Compound & Symmetry & Case & Method & Remark & Result \\
\hline
non-crystalline In-Zn oxide of metal composition In:Zn = 1:5 & - & Zn atom (bonded to 3 O; to 4 O without the defect; 2.61 Å from the defect) at an O vacancy with one H 2.6 Å away (charge +1; as H on metal; the missing O was bonded to 1 In and 3 Zn; the metals nearest to the vacant site are Zn at 2.4 Å, Zn at 2.6 Å, Zn at 2.7 Å, In at 2.9 Å and Zn at 3.1 Å) & HSE06 on r2SCAN geometries & such values missed their lab check; a learned potential made the glass; includes a lasting rearrangement of the glass & quadrupole coupling C_Q of ⁶⁷Zn 56.6 MHz \\
hafnium zirconate (HfZrO₄) & Pc & complex of oxygen-site fluorine and hafnium-site lanthanum (FO–LaHf), polar orthorhombic phase, Hf and Zr in alternate (001) planes, charge +1, spin 1/2, on the O site with 1 Hf and 2 Zr at a mean 2.11 Å, about C1 symmetry, nucleus: F with 2 Zr at 2.12 to 2.21 Å and 1 La at 2.45 Å, part of the defect, 3.41 Å from the atom with the most spin & DD-PBE0 on HSE06 geometries & a lower, rearranged state exists & isotropic ¹⁹F hyperfine coupling a 0.39 MHz; axial ¹⁹F hyperfine coupling b (A∥ = a + 2b) 1.33 MHz; net spin on the atom (in its Voronoi cell) 0.000 electrons \\
cubic copper (Cu) & Fm3̄m & osmium diffusion via vacancies, on the Cu sublattice, in a pair with one Cu vacancy & DFT-r2SCAN & - & Bader charge of Os (in the lowest state) -0.42 e; magnetic moment of Os (in the lowest state) 0 μB; relaxation volume (in the lowest state) 0.2 Å³; shortest Os-Cu distance (in the lowest state) 2.55 Å \\
amorphous mixed oxide of indium, gallium and zinc in the atomic proportions 3:2:1 & - & O atom (bonded to 3 In and 1 Ga; 3.45 Å from the defect) at an O vacancy (charge +2; the missing O was bonded to 1 In, 2 Ga and 1 Zn; nearest metals Zn at 2.4 Å, Ga at 2.5 Å, In at 2.8 Å, Ga at 2.9 Å and Ga at 3.5 Å) & DFT-r2SCAN & not checked against measurements; a learned potential made the glass; without the cell's charged background, about 0.2 eV higher per unit of positive charge; with the core hole its sign may differ & initial-state O 1s binding-energy shift (relative to its element's mean in the defect-free film) 0.18 eV; initial-state O 1s binding-energy shift (relative to the same atom without the defect) -0.03 eV \\